Computed values

According to r2SCAN, Ti$_2$KCsO$_{12}$I$_2$ (#5) has a CsTiO$_6$I–KTiO$_6$I mixing energy (P312 endmembers as reference) of 10.59 meV atom⁻¹.
According to LDA, the (001) surface of Fe3Co2 (I4/mmm) (7.0 Å film) has a net spin moment of 2.39 μB/atom.
At the PBEsol level, La$_4$SrSe$_5$ (#139) shows a density of states within about 0.2 eV of the Fermi energy of 0.523 states/eV per atom.
According to LDA, the (11$\bar{2}$0) facet of Zn$_4$MgS$_3$Te$_2$ (#160) (4.0 Å film) has a conduction band minimum below the vacuum level of 3.08 eV.
According to HSE06, the (010) facet of ZrSr$_2$O$_4$ (#55) (15.3 Å film) has a surface energy per unit area of 1.16 J/m^2.
At the PBEsol level, Bi$_2$ScS$_4$Cl (#12) shows an E$_{form}$ of -1.00 eV atom⁻¹.
At the HSE06 level, the (110) facet of RuTl$_2$Cl$_2$Br$_4$ (#12) (22.6 Å film) shows a max. atomic spin moment m$_s$ of 1.521 μ_B.
According to r2SCAN, Co$_2$SrGeP (#107) has a length of lattice vector a of 3.773 Å, a c lattice constant of 12.03 Å, a density of 5.993 g cm⁻³, a mean NN distance of 2.404 Å and a minimum distance between any two atoms of 2.172 Å.
At the r2SCAN level, Hg$_3$SnS$_4$ (#215) shows a theoretical E$_{gap}$ of 0.50 eV.
According to r2SCAN, the (110) facet of Cr$_2$WTiN$_2$ (#99) (6.2 Å film) has a density of states within about 0.2 eV of the Fermi energy of 0.563 states/eV per atom.
According to PBEsol, the (100) surface of CsRb4Br5 (Immm) (9.8 Å film) has a conduction band minimum below the vacuum level of 1.63 eV.
At the r2SCAN level, the (11$\bar{2}$0) facet of BiCoTlCl$_6$ (#149) (6.7 Å film) shows a conduction band minimum below the vacuum level of 4.75 eV.
At the PBEsol+DMFT level, Na substituting for Fe (site 2 of 2) in FeSi2 (Cmce) (1 in 16) shows a maximum dynamically screened moment of a d shell in the paramagnetic state of 0.118 μ_B and a max. instantaneous d moment of 1.574 μ_B.
At the PBEsol level, a neutral Mg-site vacancy in Au$_9$MnMg$_2$ (#123) (24-atom cell) shows a density of states within about 0.4 eV of the Fermi energy of 0.388 states/eV per atom, a spin polarization near E$_F$ of -20.60 %, a total spin moment m$_s$ of the cell of 9.089 μ_B and a max. atomic spin moment m$_s$ of 4.253 μ_B.
At the PBEsol level, Ta incorporated on the Nb sublattice in Mn$_2$NbZr (#225) (1 in 8) shows a density of states within about 0.4 eV of the Fermi energy of 0.862 states/eV per atom, a spin polarization near E$_F$ of -17.07 % and a max. atomic spin moment m$_s$ of 0.306 μ_B.
According to PBEsol, Ni$_2$Pd$_2$PtFe$_5$ (#99) has an elastic stiffness c13 of 165.1 GPa, an elastic stiffness c33 of 299.2 GPa, an elastic stiffness c44 of 127.0 GPa, a max. atomic spin moment m$_s$ of 2.908 μ_B and a Hill-averaged Poisson ratio of 0.298.
According to PBEsol, a neutral Co-site vacancy in AgCoBa$_2$N (#123) (30-atom cell) has a density of states within about 0.4 eV of the Fermi energy of 0.490 states/eV per atom, a spin polarization near E$_F$ of -2.67 %, a total spin moment m$_s$ of the cell of 1.272 μ_B and a max. atomic spin moment m$_s$ of 0.572 μ_B.
At the LDA level, HfNiSiGe (Pm) shows a density of states within about 0.4 eV of the Fermi energy of 0.275 states/eV per atom.
At the r²SCAN+rVV10 level, the (110) surface of La4PdAg3 (P4/mmm) (10.6 Å film) shows a surface energy per unit area of 0.94 J/m^2.
According to r2SCAN, a (110) film of ScPtAgZn (about 9 Å thick) (remark: doubtful) has a density of states within about 0.2 eV of the Fermi energy of 0.440 states/eV per atom.
According to HSE06, a neutral Pd-site vacancy (next to 4 Bi and 8 Pd) in BiPd$_6$Mn (#123) (32-atom cell, from the pure elements) (remark: doubtful: it includes the strain energy of another functional's geometry) has a formation energy E$_f$ of 0.83 eV.
At the TPSS level, a neutral Hf-site vacancy (site 1 of 2) in Sn$_2$Hf$_2$S$_7$Se (#156) (36-atom cell, from the pure elements) (remark: doubtful: it includes the strain energy of another functional's geometry) shows a formation energy E$_f$ of 7.05 eV.
At the MS0 level, Pb incorporated on the Sn sublattice (site 1 of 2) in Sn$_3$Pd$_{12}$Mo (#123) (1 in 6) (remark: doubtful: it includes the strain energy of another functional's geometry) shows a substitution energy E$_{sub}$ of 1.14 eV.
At the LDA level, Hf incorporated on the Zr sublattice in half-Heusler PdZrGe (1 in 8) (remark: doubtful: it includes the strain energy of another functional's geometry) shows a substitution energy E$_{sub}$ of 0.20 eV.